ruthenium aluminide (100)/rubidium auride oxide (100) interface; r²SCAN+rVV10; shortest distance across 1.82 Å; interface dipole 2.62 eV
zirconium (10-10)/Ba2OTe (001) interface; r²SCAN+rVV10; shortest distance across 2.99 Å; interface dipole 1.73 eV
gold (111)/selenium (10-10) interface; r²SCAN+rVV10; shortest distance across 2.59 Å; interface dipole 0.843 eV
indium phosphide (110) with a zinc tungstate (110) overlayer; r²SCAN+rVV10 with HSE06 band edges; valence offset (film less substrate) -3.00 eV; conduction offset (film less substrate) -0.0379 eV
Fm-3m ScAs(100) on C2/c SrGa4O7(110); r²SCAN+rVV10; shortest distance across 1.98 Å; interface dipole 0.924 eV
niobium triselenide (10-1)/Ba2ZnBi2 (110) interface; r²SCAN+rVV10 (remark: this method failed a lab check: work of separation); work of separation 0.668 J/m²
gallium antimonide (110)/bismuth indate (010) interface; r²SCAN+rVV10; work of separation 1.15 J/m²; shortest distance across 1.89 Å; interface dipole 0.454 eV
FeCo3Ge (space group Cmcm); r²SCAN; formation energy -0.13 eV/atom